With LAK + Boltzmann transport with a constant mean free path, we obtain for Li3Pd in Fm-3m (r2SCAN structure) (remark: the same calculation in r2SCAN missed its lab check) an ordinary weak-field Hall coefficient at 295 K (negative if electron-like) of 2.71 ×10⁻¹⁰ m³/C.

Calculations on Ni12BaB6 in R-3m, No. 166 (DFT-r2SCAN optimised crystal structure) with PBEsol + Boltzmann transport with a constant mean free path (remark: the same calculation in r2SCAN missed its lab check; a component's sign depends on the scattering that is assumed) yield an ordinary weak-field Hall coefficient at 295 K (negative if electron-like) (field along a) of -1.80 ×10⁻¹⁰ m³/C, an ordinary weak-field Hall coefficient at 295 K (negative if electron-like) (field along c) of 0.639 ×10⁻¹⁰ m³/C and an ordinary weak-field Hall coefficient at 295 K (negative if electron-like) (averaged over directions) of -0.986 ×10⁻¹⁰ m³/C.